Calculated properties

orthorhombic HfPtSi (Pnma, No. 62); PET-OMat-S (machine-learned potential); formation energy from the elements: -1.10 eV per atom